DFT results

## Cs₂PoI₆ in I4/m, +4.5% biaxial (001) strain at constant perpendicular cell length
HSEsol results
calculated band gap: 2.42 eV

## ZrSi₂C₃ in Imm2
PBEsol results
bulk modulus K: 187 GPa

## CsMgSb in P4/nmm
LDA results
volume per atom: 33.4 Å^3/atom

## InGa₂Al₂P₅ in I4̄m2
HSE12s results
calculated band gap: 2.06 eV